Computed values

Crystal	Symmetry	Case	Functional	Remark	Result	experimental value
TiTa3O8	P2/m	-	PBE	-	formation energy -2.75 eV per atom	-
YSc2InN4	I-4m2	C substituting for N (next to 1 In, 3 Sc and 2 Y), 1 in 16	r²SCAN	doubtful	net spin moment of the cell 0.481 μB; largest spin moment on one atom 0.178 μB	-
Mn$_{3}$Ge	Pm$\bar{3}$m	-	PBEsol	-	density of states within about 0.2 eV of the Fermi level 1.109 states/eV per atom; mean Fermi velocity 1.899 10⁵ m/s; spin polarisation near the Fermi level 62.28 %; largest spin moment on one atom 1.669 μB	Mn3Ge (D0_19, P63/mmc): ordered moment 2.4 μB (for Mn, 77 K, composition Mn3.4Ge)
W$_{3}$GeSi$_{5}$(0 1 0) slab	Fmm2	13.7 Å film	PBEsol	-	work function 4.44 eV	-
WCo(11$\bar{2}$0) slab	P$\bar{6}$m2	5.4 Å film	PBEsol	-	work function 4.32 eV	-
C11b Cr$_{2}$Al	-	Pb dopant on an Al site (PbAl), 1 in 9	PBEsol	-	density of states within about 0.4 eV of the Fermi level 0.809 states/eV per atom	-
ordered HgS$_{0.5}$Te$_{0.5}$(11$\bar{2}$0) slab	P3m1	6.6 Å film	PBEsol	-	mean distance to the nearest neighbour 2.569 Å; distance between the film's outermost nuclei 4.991 Å; shortest distance between two atoms 2.470 Å	-
ordered Zn$_{0.25}$Cd$_{0.75}$Ge$_{0.5}$Si$_{0.5}$O$_{3}$	P1	-	mBJ	-	mean electron effective mass 0.34 electron masses	-
ordered Mg$_{0.5}$Zn$_{0.5}$O	P3m1	neutral missing Mg atom (VMg), 36-atom cell, from the pure elements	PBE+D3(BJ)	doubtful: it includes the strain energy of another functional's geometry	formation energy 8.92 eV	-
BaH$_{2}$(0 1 0) slab	Pnma	8.2 Å film	PBE	-	electron affinity 1.02 eV	-
vacancy-ordered double perovskite Rb$_{2}$PdCl$_{6}$	-	-	GW (G0W0@PBE)	-	theoretical band gap 3.42 eV	-
HfWN2	P-6m2	-	PBE	-	bulk modulus 299 GPa	-
rutile GeO2	P42/mnm	neutral O interstitial, under -2% of biaxial strain in the (001) plane, 24-atom cell, Ge-rich	PBEsol	doubtful: it includes the strain energy of another functional's geometry	formation energy 6.10 eV	-
Mo	Im-3m	-	PBEsol+SOC	-	density of states within about 0.2 eV of the Fermi level 0.634 states/eV per atom; mean Fermi velocity 7.698 10⁵ m/s	-
Na2PdAs2	Cmcm	(100) surface, 12.0 Å film	HSE06@PBE	-	ionization potential 3.93 eV	-
ordered Hg$_{0.5}$Zn$_{0.5}$S$_{0.5}$Se$_{0.5}$	R3m	neutral missing S atom (VS), 28-atom cell, from the pure elements	LDA	doubtful: it includes the strain energy of another functional's geometry	formation energy 2.39 eV	-
SiO$_{2}$(1 0 0) slab	Pna2$_{1}$	5.1 Å film	LAK	doubtful: it includes the strain energy of another functional's geometry	surface energy 0.86 J/m²	SiO2 (phase not stated): mean surface energy 0.287 J/m² (surface free energy in vacuo)
Cs2LiAgCl4	P4mm	-	r²SCAN	doubtful: it includes the strain energy of another functional's geometry	energy of mixing from CsAgCl2 and CsLiCl2 in the P4/nmm structure 4.091 meV/atom	-
rocksalt MnO(1 1 0) slab	Fm$\bar{3}$m	9.4 Å film	PW91	not the ground state	density of states within about 0.2 eV of the Fermi level 0.581 states/eV per atom; spin polarisation near the Fermi level 20.37 %; largest spin moment on one atom 4.253 μB	-
LiCl	-	(110) film, about 7 Å thick, with Cu for the outermost Li	PBE	-	theoretical band gap 1.23 eV	-
SrCuP	P6$_{3}$/mmc	Se dopant on a P site (SeP), 1 in 8	LDA	doubtful: it includes the strain energy of another functional's geometry	substitution energy -0.24 eV	-
ordered Al$_{0.5}$Ga$_{1.5}$NP	Pm	S dopant on a P site (SP) (next to 4 Ga), 1 in 8	PBE+D3(BJ)	-	theoretical gap between filled and empty levels 0.000 eV	-
CoSbO$_{4}$(1 1 0) slab	Imma	4.2 Å film	PBE+rVV10L	doubtful: it includes the strain energy of another functional's geometry	surface energy 1.08 J/m²	-
TaMoW$_{2}$CN$_{3}$	P3m1	-	revPBE+SOC	-	density of states within about 0.4 eV of the Fermi level 0.318 states/eV per atom	-
LiTiO$_{2}$	P4/mmm	-	PBEsol	-	formation energy -2.80 eV per atom	-
Cd2Zn2SeTe3	R3m	P substituting for Se, 1 in 4	MACE-MPA-0 (machine-learned potential)	-	substitution energy 1.22 eV	-
ordered LiTa$_{0.5}$Nb$_{0.5}$O$_{3}$	R3	neutral missing Nb atom (VNb), 40-atom cell	PBEsol	-	net spin moment of the cell 5 μB; largest spin moment on one atom 0.846 μB	-
GaAlNP	P3m1	(11-20) surface, 5.2 Å film	r²SCAN	-	electron affinity 4.04 eV	-
ordered Ga$_{0.2}$Al$_{0.8}$As(1 0 0) slab	I$\bar{4}$	13.5 Å film	r²SCAN	-	theoretical smallest direct gap 0.783 eV	-
B$_{2}$GaAl$_{2}$P$_{5}$	R3m	-	LDA	-	hole mass (harmonic mean over directions) 0.309 m_e	-
anti-CdI2-type Ag$_{2}$O	-	Hg dopant on an Ag site (HgAg), 1 in 18	PBEsol	-	density of states within about 0.4 eV of the Fermi level 0.524 states/eV per atom	-
TiMoCo	Ima2	-	EAM (force field)	-	bulk modulus 183 GPa	-